DFT results

rhombohedral AgAsSe2 (space group R-3m); PET-MAD-S 1.6 (machine-learned potential); E_f: -0.1 eV atom⁻¹; vs experiment: AgAsSe2 (phase not stated): formation enthalpy -54.4 kJ/mol, or -0.141 eV/atom (298 K, EMF)